Simulation summary

Within r2SCAN+rVV10, the reaction C2H5* → H* + C2H4(g) (β-hydride elimination; the group's β H atom goes to the Si atom that bore the alkyl) at two bonded surface atoms (Si-C2H5 and C-H) on 4H-polytype SiC(112̄0) otherwise covered by H (1.07 nm² cell) is found to have a Bader charge of the reacting Si atom at the transition state of 2.80 e and a Bader charge of the reacting H atom at the transition state of -0.41 e.
The reaction [C5H9O2]* + MoO2Cl2 → Cl* + [C5H9O2]MoO2Cl at a full inhibitor layer of pivalic acid (bound by tBuCOOH + OH* → C5H9O2* + H2O; 2.8 per nm²) on amorphous SiO2 with 4.1 OH per nm² (1.45 nm² cell) was studied in r2SCAN+rVV10 (remark: one patch of a glass that a learned potential made; the slab has a lower form), where its Bader charge of the reacting Si atom at the transition state equals 3.28 e, its Bader charge of the reacting O atom at the transition state equals -1.28 e, its Bader charge of the reacting Mo atom at the transition state equals 2.63 e and its Bader charge of the reacting Cl atom at the transition state equals -0.70 e.
The reaction [C5H7O2]* + HfCl4 → Cl* + [C5H7O2]HfCl3 at a full inhibitor layer of acetylacetone (enol) (bound by Hacac + NH2* → C5H7O2* + NH3; 3.4 per nm²) on amorphous Si3N4 with 4.3 NH2 and 4.3 NH per nm² (1.16 nm² cell) was studied in r2SCAN+rVV10 (remark: one patch of a glass that a learned potential made; the slab has a lower form), where its Bader charge of the reacting Si atom at the transition state equals 3.04 e, its Bader charge of the reacting O atom at the transition state equals -1.27 e, its Bader charge of the reacting Hf atom at the transition state equals 2.53 e and its Bader charge of the reacting Cl atom at the transition state equals -0.69 e.
The reaction O-H* + SiMe(NMe2)3 → O-SiMe(NMe2)2* + HNMe2 (SiMe(NMe2)3 = tris(dimethylamino)(methyl)silane) on amorphous Al₂O₃ with 7.2 OH/nm² (1.11 nm² cell) was studied in r2SCAN+rVV10 (remark: one patch of a glass that a learned potential made; the slab has a lower form), where its Bader charge of the reacting Si atom at the transition state equals 3.08 e and its Bader charge of the reacting N atom at the transition state equals -1.41 e.
Within r2SCAN+rVV10, the reaction Cl* + SiH3* → SiH3Cl (ligand's removal by a reducing agent's fragment; following SiH3Cl → SiH3* + Cl*; the grafted Si is bonded to three Ru of the surface) on bare Ru(0001) (1.01 nm² cell) (remark: other bonds change too) is found to have a Bader charge of the reacting Si atom at the transition state of 1.43 e and a Bader charge of the reacting Cl atom at the transition state of -0.55 e.
Within r2SCAN+rVV10, the reaction BuSH → SBu* + H* (by S-H scission, opening one of the surface's Si-N bonds; BuSH = butanethiol) on amorphous Si₂N₂O slab bearing NH₂ (1.7 nm⁻²), OH (3.4 nm⁻²) and NH (3.4 nm⁻²) (1.18 nm² cell) (remark: one patch of a glass that a learned potential made; the slab has a lower form) is found to have a Bader charge of the reacting Si atom at the transition state of 3.28 e, a Bader charge of the reacting N atom at the transition state of -1.81 e, a Bader charge of the reacting S atom at the transition state of -0.60 e and a Bader charge of the reacting H atom at the transition state of 0.44 e.
Within r2SCAN+rVV10, the reaction SiMe2(nOct)(NMe2) → SiMe2(nOct)* + NMe2* (SiMe2(nOct)(NMe2) = (dimethylamino)dimethyl(octyl)silane) on clean tungsten (110) surface (1.48 nm² cell) (remark: crowded by its periodic images) is found to have a Bader charge of the reacting Si atom at the transition state of 2.17 e and a Bader charge of the reacting N atom at the transition state of -1.26 e.